formula, symmetry, system, method, remark, result
TiAu2Cu, "P4/mmm, No. 123", "Pd substituting for Au, 1 out of 16", HSE, -, "near-Fermi-level density of states (DOS, window half-width ≈ 0.4 eV) 0.372 states/eV per atom; spin polarisation near the Fermi level 16.55 %; net magnetic moment of the simulation cell (spin only) 7.633 Bohr magnetons; maximum atom-resolved spin moment 0.827 Bohr magnetons"
Hf5ZrC3N3, "P3m1, No. 156", "neutral Hf monovacancy (site 1 of 5), periodic cell with 36 atoms", r²SCAN, -, "near-Fermi-level density of states (DOS, window half-width ≈ 0.4 eV) 0.188 states/eV per atom"
Ca3LaSn12, "P4/mmm, No. 123", "neutral Sn-on-Ca antisite defect (site 2 of 2), periodic cell with 32 atoms", AM05, -, "near-Fermi-level density of states (DOS, window half-width ≈ 0.4 eV) 0.473 states/eV per atom"
Zr2TiN, "Immm, No. 71", "neutral C at an interstitial site, periodic cell with 36 atoms", r²SCAN, -, "near-Fermi-level density of states (DOS, window half-width ≈ 0.4 eV) 0.636 states/eV per atom"
Mg4NiZn, "Fmmm, No. 69", "Ag substituting for Mg (site 2 of 2), 1 out of 16", optB88-vdW, -, "near-Fermi-level density of states (DOS, window half-width ≈ 0.4 eV) 0.414 states/eV per atom"
Sc5PSe4, "I4/m, No. 87", "Cl substituting for Se, 1 out of 12", r2SCAN+SOC, -, "near-Fermi-level density of states (DOS, window half-width ≈ 0.4 eV) 0.476 states/eV per atom"
LaCuO3, R-3c, "As substituting for Cu, 25% As", r2SCAN+SOC, -, "near-Fermi-level density of states (DOS, window half-width ≈ 0.4 eV) 0.245 states/eV per atom"
Sr2Pt3NiAl4, "P-4m2, No. 115", -, AM05, -, "near-Fermi-level density of states (DOS, window half-width ≈ 0.4 eV) 0.534 states/eV per atom"
D019 Ti3In, P63/mmc, "As substituting for In, 25% As", r²SCAN, -, "near-Fermi-level density of states (DOS, window half-width ≈ 0.4 eV) 1.030 states/eV per atom"
Ti2Co3Ga, P-3m1, -, GGA-PBEsol, -, "near-Fermi-level density of states (DOS, window half-width ≈ 0.4 eV) 0.686 states/eV per atom; spin polarisation near the Fermi level 29.74 %; GH 91.62 GPa; VRH-averaged elastic modulus E 237.7 GPa; elastic stiffness coefficient c11 328.9 GPa; elastic stiffness coefficient c12 136.2 GPa"
TiMoSn, "I4/mmm, No. 139", -, mBEEF, -, "near-Fermi-level density of states (DOS, window half-width ≈ 0.4 eV) 0.798 states/eV per atom"
permingeatite (Cu3SbSe4), -, "vanadium substituting for Sb, 1 out of 4", r2SCAN+SOC, -, "near-Fermi-level density of states (DOS, window half-width ≈ 0.4 eV) 0.358 states/eV per atom"
Co2AuTe4, "I41/amd, No. 141", "Al substituting for Co, 1 out of 8", GGA-PBEsol, -, "near-Fermi-level density of states (DOS, window half-width ≈ 0.4 eV) 0.466 states/eV per atom"
NiBiO4, "I41md, No. 109", -, r²SCAN, -, "near-Fermi-level density of states (DOS, window half-width ≈ 0.4 eV) 0.072 states/eV per atom; spin polarisation near the Fermi level 75.21 %; maximum atom-resolved spin moment 0.982 Bohr magnetons"
SnSi5, "Cmc21, No. 36", "In substituting for Si (site 2 of 5), 1 out of 30", rev-vdW-DF2, -, "near-Fermi-level density of states (DOS, window half-width ≈ 0.4 eV) 0.100 states/eV per atom"
Ti6MoCu, "I4/mmm, No. 139", "neutral Mo monovacancy, periodic cell with 32 atoms", HSEsol, -, "near-Fermi-level density of states (DOS, window half-width ≈ 0.4 eV) 0.939 states/eV per atom"
ZnSn2, "Fm-3m, No. 225", "neutral Sn monovacancy, periodic cell with 24 atoms", vdW-DF3-opt1, doubtful, "near-Fermi-level density of states (DOS, window half-width ≈ 0.4 eV) 0.439 states/eV per atom"
Sc8As3Te4S, "R-3m, No. 166", -, r²SCAN, -, "near-Fermi-level density of states (DOS, window half-width ≈ 0.4 eV) 0.472 states/eV per atom"
211 MAX phase Nb2AlC, -, -, HSE12s, -, "near-Fermi-level density of states (DOS, window half-width ≈ 0.4 eV) 0.299 states/eV per atom"
Y3Ru2Au, "P4/mmm, No. 123", "Li substituting for Au, 1 out of 4", DFT-LDA, -, "near-Fermi-level density of states (DOS, window half-width ≈ 0.4 eV) 0.547 states/eV per atom"
Au3Cu, "Pm-3m, No. 221", -, DFT-LDA, -, "near-Fermi-level density of states (DOS, window half-width ≈ 0.4 eV) 0.263 states/eV per atom"
6H-BaRuO3, P63/mmc, "N substituting for O (site 1 of 2), 1 in 18", HSE, -, "near-Fermi-level density of states (DOS, window half-width ≈ 0.4 eV) 0.265 states/eV per atom"
Co3Pd3HfGe4, "Pm, No. 6", -, HISS, -, "near-Fermi-level density of states (DOS, window half-width ≈ 0.4 eV) 0.329 states/eV per atom; mixing enthalpy with respect to P-6m2 Co6HfGe4 and P-6m2 Pd6HfGe4 93.35 meV atom⁻¹"
Hf2CoSb, P21/m, -, mBEEF, -, "near-Fermi-level density of states (DOS, window half-width ≈ 0.4 eV) 0.658 states/eV per atom"
CaMg4Rh, Pmma, "neutral O interstitial, 48-atom cell", HSEsol, -, "near-Fermi-level density of states (DOS, window half-width ≈ 0.4 eV) 0.422 states/eV per atom"
Pd6Cu3AgSb2, "Cm, No. 8", -, r²SCAN, -, "near-Fermi-level density of states (DOS, window half-width ≈ 0.4 eV) 0.346 states/eV per atom"
LaPd4P2, "P42/mnm, No. 136", "Te substituting for P, 1 out of 8", GGA-PBEsol, -, "near-Fermi-level density of states (DOS, window half-width ≈ 0.4 eV) 0.619 states/eV per atom"
YPt2Pd3, "C2/m, No. 12", "Ir substituting for Pt (next to 6 Pd and 6 Pt), 1 out of 12", GGA-PBEsol, -, "near-Fermi-level density of states (DOS, window half-width ≈ 0.4 eV) 0.833 states/eV per atom"
NiSeS, P213, "Pd substituting for Ni, 1 in 8", GGA-PBEsol, -, "near-Fermi-level density of states (DOS, window half-width ≈ 0.4 eV) 0.646 states/eV per atom"
Ga2Al3N4P, "R3m, No. 160", "neutral Al monovacancy (site 2 of 3), periodic cell with 30 atoms", GGA-PBEsol, doubtful: it relaxed to a cell whose proportions differ from the given one's by over 8%, "near-Fermi-level density of states (DOS, window half-width ≈ 0.4 eV) 0.074 states/eV per atom"
NbWCo4, "P-3m1, No. 164", "Ti substituting for Nb, 1 out of 6", HSE, -, "near-Fermi-level density of states (DOS, window half-width ≈ 0.4 eV) 0.830 states/eV per atom"
CoPtGe4, R-3m, "Ni substituting for Pt, 1 in 4", HSE, -, "near-Fermi-level density of states (DOS, window half-width ≈ 0.4 eV) 0.222 states/eV per atom"